First-principles data

We ran mBEEF on a substitutional cerium impurity at the strontium site in orthorhombic strontium stannate in Imma, orthorhombic (x_Ce = 25%) (remark: doubtful: the moment doesn't fit the electron count, so bands are partly filled on this k-mesh) and found that its net spin magnetisation per cell is 1.208 μB and its maximum site-projected spin moment is 1.095 μB.

When monoclinic LaYTa2O8 in C2, monoclinic is calculated with DFT (PBEsol), the CBM effective mass is 1.33 m₀.

We ran DFT (r2SCAN) on a neutral Al vacancy (site 2 of 3) in TiRu6Al5 in I4/mmm (24-atom cell) and found that its average displacement of first-nearest-neighbor atoms away from the defect site is -0.061 angstrom and its maximum host-atom displacement Δr_max is 0.097 angstrom.

When the (10-10) face of hexagonal ZrNiGa in P-62m, hexagonal (5.9 Å slab) is calculated with DFT (PBEsol), the electronic DOS in a window of about ±0.2 eV centered on the Fermi energy is 1.078 states/eV per atom.

When rhombohedral SrCa2Zn2Ga2 in R-3m, rhombohedral is calculated with DFT (PBEsol), the volume is 24.8 Å³/atom.

When a substitutional mercury impurity at the zinc site (next to 12 Zn) in cubic TaZn7 in Fm-3m, cubic (1 in every 28 substituted) is calculated with DFT (LDA) (remark: doubtful: it includes the strain energy of another functional's geometry), the substitution energy is 0.36 eV.

We ran BLYP on the (10-10) face of hexagonal CrIr2 in P-62m, hexagonal (6.2 Å slab) and found that its electronic DOS in a window of about ±0.2 eV centered on the Fermi energy is 1.308 states/eV per atom, its near-E_F spin polarization is 18.63 % and its maximum site-projected spin moment is 2.287 μB.

When the (110) face of tetragonal VPdAu in I4mm, tetragonal (5.8 Å slab) is calculated with HSEsol, the electronic DOS in a window of about ±0.2 eV centered on the Fermi energy is 0.398 states/eV per atom.